At the PBEsol level, ZrCoRh2 (space group P4/mmm, No. 123) shows a volume of 14.2 Å³ per atom.
According to G₀W₀@r2SCAN (with r2SCAN's spin-orbit coupling added), AgCdTeI (space group P3m1, No. 156) has a calculated least direct gap by G0W0 with spin-orbit coupling of 1.90 eV and a calculated excess of the least direct gap over the band gap by G0W0 with spin-orbit coupling of 0.00 eV.
According to r²SCAN, Ta2Ni8Cu2Zn5Al3 (space group R3m, No. 160) has a volume of 12.4 Å³ per atom.
According to the RPA on two polymorphs, rock-salt MgS (space group Fm-3m) has a correction by the RPA to the energy above the start of 0.0 meV per atom and an energy above the start by the RPA of 0.0 meV per atom.
According to r²SCAN, Pb2TiSi2O8 (space group P4bm, No. 100) has a density of 5.81 g/cm³, an energy above competing phases of 34 meV/atom and a cohesive energy of 5.82 eV/atom.
At the PBEsol level, a ReTc3(310) slab (space group Pm-3n, No. 223) shows a surface energy of 3.28 J/m².
According to r2SCAN+DMFT at 600 K, CaTi2O4 (space group Pnma, No. 62) (double counting: following, bands: r2scan, kelvin: 600) has a share of one kind of magnetic ion in the states at the poorer edge of the gap by DMFT of 0.00 %.
According to r²SCAN, CuFeO(AsO4) (space group C2/c, No. 15) has a volume of 11.5 Å³ per atom.
At the HSE06 level, Cd2SeI2 (space group P-3m1, No. 164) shows a calculated least direct gap of 2.08 eV and a calculated band gap with spin-orbit coupling of 1.53 eV.
At the r2SCAN+rVV10 level, LiMn2FeTe4 (space group I-42m) shows a largest atomic moment of 4.29 μB, a magnetisation of 0.25 T and a lead of parallel spins over the best other order of -238 meV per magnetic atom.
At the r2SCAN+rVV10 level, the (001) surface of Cu2MgSnS4 (space group I-42m) shows a surface energy of 0.50 J/m².
At the r²SCAN level, Ba2Ni3Ir5 (space group Pmc21, No. 26) (remark: the magnetic order is undecided) shows a largest atomic moment of 0.56 μB, a magnetisation of 0.06 T and a size of the spin polarisation at Fermi level of 12 %.
According to HSE06, ZrSi2N4 (space group I-4) has a calculated least direct gap of 3.95 eV.
At the r2SCAN+rVV10 level, RhC2O5 (space group Pbam, No. 55) shows a volume of 12.0 Å³ per atom.
According to r²SCAN, a chalcopyrite-type LiPN2(211) slab (remark: may be polar) has a surface energy of 2.53 J/m².
At the r²SCAN level, GdSc3O6 (space group P21/c, No. 14) shows a formation energy of -3.80 eV per atom.